Compound; Space group; Case; Method; Remark; Result
In₂Bi intermetallic; Fm-3m, No. 225; -; DFT (r2SCAN); doubtful; mean Fermi velocity 5.647 10⁵ m/s
Fe₄Co₂PtNi₃ intermetallic; Amm2, No. 38; -; DFT (r2SCAN); -; net moment 1.78 μB per atom
BeMg3S2Te2; R3m; -; SG4; -; energy of formation -0.88 eV per atom
Ba2HfBiO6; P-1; -0.8% biaxial strain in the (010) plane; DFT (r2SCAN); -; "density of states within about 0.2 eV of the Fermi level 0.238 states/eV per atom; energy relative to the unstrained cell 1.549 meV/atom; mean in-plane stress, positive in tension -1.838 GPa"
MgNi2Te3; P6322; +1.6% biaxial strain in the (0001) plane; hybrid DFT (HSE06); -; "density of states within about 0.4 eV of the Fermi level 0.420 states/eV per atom; energy relative to the unstrained cell 3.651 meV/atom; mean in-plane stress, positive in tension 1.803 GPa"
ζ-MnZn₁₃; -; -; DFT-PBEsol; -; calculated band gap 0.00 eV
dolomite CaMgC₂O₆; -; uniaxial strain ε = +1.6% along [11-20]; DFT-PBEsol; -; "energy relative to the unstrained cell 1.169 meV/atom; uniaxial stress, positive in tension 2.227 GPa"
VRh₃ intermetallic; P6₃/mmc, No. 194; fixed VCu₃ cell; DFT (r2SCAN); -; "mean distance to the nearest neighbour 2.576 Å; mean distance from the Rh site to its 12 nearest neighbours 2.605 Å"
phi-AgIn₂; -; uniaxial strain ε = -0.75% along [001]; hybrid DFT (HSE06); doubtful: the k-mesh, or the interpolation on it, may be too coarse; "energy relative to the unstrained cell 0.060 meV/atom; uniaxial stress, positive in tension -0.355 GPa"
C3H6N10O3; P1; at 4 GPa; DD-r2SCANH; -; calculated smallest direct gap 3.452 eV
DyCuPb; P42/mmc; -; DFT-PBEsol; -; "density of states within about 0.4 eV of the Fermi level 2.086 states/eV per atom; spin polarisation near the Fermi level -69.35 %; largest spin moment on one atom 4.653 μB; energy relative to the F-43m order 305.2 meV/atom"
V₆CrRu intermetallic; Cmmm, No. 65; pressure: 20 GPa; hybrid DFT (HSE06); -; density of states within about 0.2 eV of the Fermi level 0.621 states/eV per atom
NaInSe2; I-42d; -; DFT (r2SCAN); -; hole mass (harmonic mean over directions) 0.571 m_e
yttrium rhodium phosphide (YRh₂P₂); P4/nmm, No. 129; -; EV93; -; density of states within about 0.2 eV of the Fermi level 0.506 states/eV per atom
YNi₂In intermetallic; P6₃/mmc, No. 194; -; DFT-PBEsol; -; volume 17.1 Å³ per atom
C₁₀H₆I₂N₂O₄; P-1, No. 2; -; rVV10; -; calculated smallest direct gap 1.088 eV